| Formula | System | Method | Remark | Initial-state contribution to the Zn 2p core-level shift relative to the same atom without the defect [eV] | Zn 2p ΔBE, final-state part (with defect minus without, same atom) [eV] |
|---|---|---|---|---|---|
| amorphous Al2O3/amorphous InGaZn4O7 heterostructure | Zn atom (bonded to 4 O at 1.88 to 2.13 Å; 3.4 Å from the defect's centre; 4.0 Å into the amorphous InGaZn4O7 from the interface) at N on O's site with added H (charge +5; spin moment 1 μB; 6.7 Å into the amorphous InGaZn4O7 from the interface) in a stack | PBEsol ΔSCF on HSE06 geometries | atoms' shifts narrowly missed their lab check; one small model of the interface; includes a wider rearrangement of the stack; an unsure alignment; atoms move off their sites | 1.48 | -0.13 |